At the HSE level, a HT-TiPtGe(001) slab (7.5 Å thick) shows a DOS within ~0.2 eV of EF of 0.407 states/eV per atom.
At the GGA-PBEsol level, the Ca-Rh-Ag compound Ca₄RhAg₃ (R3̄m, No. 166) shows a DOS within ~0.2 eV of EF of 0.488 states/eV per atom, a Voigt–Reuss–Hill shear modulus of 22.39 GPa, an E_Hill of 58.30 GPa, a stiffness matrix element C11 of 80.72 GPa, a stiffness matrix element C12 of 36.15 GPa and a stiffness matrix element C13 of 30.44 GPa.
At the r2SCAN+rVV10 level, the Co-Ni-Sn compound CoNiSn₄ (R3̄m, No. 166) shows a DOS within ~0.2 eV of EF of 0.337 states/eV per atom.
At the HSE12s level, a (112̄0)-oriented surface of Ba-Pd-Zn compound BaPdZn₂ (R3m, No. 160) (6.6 Å thick) shows a DOS within ~0.2 eV of EF of 0.513 states/eV per atom.
According to TM, the (100) surface of NbMoN (P4/nmm) (10.8 Å film) has a DOS within ~0.2 eV of EF of 0.516 states/eV per atom.
According to r²SCAN, the (100) surface of SrCuGaSi2 (I-4m2) (6.4 Å film) has a DOS within ~0.2 eV of EF of 0.325 states/eV per atom.
At the GGA-PBEsol level, the (001) surface of Rh8Sn (I4/mmm) (5.8 Å film) (remark: doubtful) shows a DOS within ~0.2 eV of EF of 1.856 states/eV per atom.
At the HSE level, Ru₃GeSi₂ (P4/mmm, No. 123) shows a DOS within ~0.2 eV of EF of 0.120 states/eV per atom.
At the GGA-PBEsol level, barium indium oxide (Ba₂InO₄) (I4/mmm, No. 139) shows a DOS within ~0.2 eV of EF of 1.065 states/eV per atom, a Voigt–Reuss–Hill shear modulus of 43.28 GPa, an E_Hill of 112.4 GPa, a stiffness matrix element C11 of 161.0 GPa, a stiffness matrix element C12 of 53.20 GPa and a stiffness matrix element C13 of 61.49 GPa.
According to r2SCAN+SOC, a marcasite-type ruthenium dinitride(001) slab (5.3 Å thick) has a DOS within ~0.2 eV of EF of 0.189 states/eV per atom.
According to HSE, lanthanum indium germanide (La₃InGe) (Fmmm, No. 69) has a DOS within ~0.2 eV of EF of 0.620 states/eV per atom.
At the MS1 level, a (010)-oriented surface of titanium cobalt phosphide (TiCoP) (Pnma, No. 62) (5.3 Å thick) shows a DOS within ~0.2 eV of EF of 0.807 states/eV per atom.
According to GGA-PBEsol, the (001) surface of CoRuP2 (P21/m) (17.3 Å film) has a DOS within ~0.2 eV of EF of 0.507 states/eV per atom.
At the r²SCAN level, a (110)-oriented surface of Sc-Au compound ScAu (Pm3̄m, No. 221) (19.0 Å thick) shows a DOS within ~0.2 eV of EF of 0.730 states/eV per atom.
At the GGA-PBEsol level, the (100) surface of Sr8Ag (I4/mmm) (20.5 Å film) shows a DOS within ~0.2 eV of EF of 1.188 states/eV per atom.
According to optB88-vdW, a (100)-oriented surface of titanium niobium arsenide (TiNb₂As) (I4̄, No. 82) (10.2 Å thick) has a DOS within ~0.2 eV of EF of 0.915 states/eV per atom.
At the r2SCAN+SOC level, a (110)-oriented surface of Hf-Ti-Au-Cu compound HfTiAuCu (P4mm, No. 99) (9.3 Å thick) shows a DOS within ~0.2 eV of EF of 0.652 states/eV per atom.
According to HSE12s, the (100) surface of Ba6CaMg (I4/mmm) (15.9 Å film) has a DOS within ~0.2 eV of EF of 1.374 states/eV per atom.
At the GGA-PBEsol level, a (001)-oriented surface of Ba-Ni-Ga compound BaNiGa₂ (Cmcm, No. 63) (7.1 Å thick) shows a DOS within ~0.2 eV of EF of 0.594 states/eV per atom.
At the r2SCAN+rVV10 level, a (101̄0)-oriented surface of Pt-Ag compound Pt₈Ag (P3̄1m, No. 162) (8.3 Å thick) shows a DOS within ~0.2 eV of EF of 1.619 states/eV per atom.
According to r²SCAN, a (001)-oriented surface of Mg-Ga-Al compound Mg₂Ga₂Al₃ (C2/m, No. 12) (13.3 Å thick) has a DOS within ~0.2 eV of EF of 0.450 states/eV per atom.
At the DFT-LDA level, a slab model of the (111) surface of titanium trialuminide (≈11 Å thick, Al → Pt substitution at the outermost Al sites) shows a DOS within ~0.2 eV of EF of 0.694 states/eV per atom.
According to HSE, the (100) surface of CoGe (Pnma) (10.7 Å film) (remark: doubtful: the cells may be in different spin or electronic states, so their differences needn't come from the stated change) has a DOS within ~0.2 eV of EF of 0.162 states/eV per atom.
According to HSE, the (010) surface of Pd5Au (C2/m) (4.1 Å film) (remark: doubtful) has a DOS within ~0.2 eV of EF of 0.878 states/eV per atom.
According to HSE, titanium nickel silicide (Ti₃Ni₂Si₄) (C2/m, No. 12) has a DOS within ~0.2 eV of EF of 0.316 states/eV per atom.
According to MS-B86bl, a slab model of the (110) surface of Zr-Nb-Pd compound Zr₃NbPd₂ (thickness ≈ 10 Å, indexed as {110} in the underlying cubic cell) has a DOS within ~0.2 eV of EF of 1.256 states/eV per atom.
At the DFT-LDA level, a (101̄0)-oriented surface of Sc-Co-Al-Sn compound Sc₃CoAl₃Sn₂ (P6̄2m, No. 189) (6.0 Å thick) shows a DOS within ~0.2 eV of EF of 0.734 states/eV per atom.
At the r²SCAN level, a (001)-oriented surface of Mn-Pt-Cu compound MnPt₃Cu (Cmcm, No. 63) (7.7 Å thick) (remark: not the ground state) shows a DOS within ~0.2 eV of EF of 0.629 states/eV per atom, a near-EF spin polarization of 13.14 % and a max. atomic spin moment ms of 4.355 μB.
At the LDA+SOC level, a (0001)-oriented surface of iridium zinc germanide (IrZn₂Ge) (P6₃/mmc, No. 194) (8.2 Å thick) shows a DOS within ~0.2 eV of EF of 0.246 states/eV per atom.
At the r²SCAN level, a (112̄0)-oriented surface of niobium vanadium carbide (NbV₂C₂) (R3̄m, No. 166) (10.5 Å thick) shows a DOS within ~0.2 eV of EF of 0.571 states/eV per atom.
According to DFT-LDA, the (10-10) surface of Zr3IrNi2Zn3 (P-62m) (6.1 Å film) has a DOS within ~0.2 eV of EF of 1.064 states/eV per atom.
At the optB88-vdW level, a (001)-oriented surface of Ta-Sn compound TaSn (P2₁3, No. 198) (8.1 Å thick) shows a DOS within ~0.2 eV of EF of 0.603 states/eV per atom.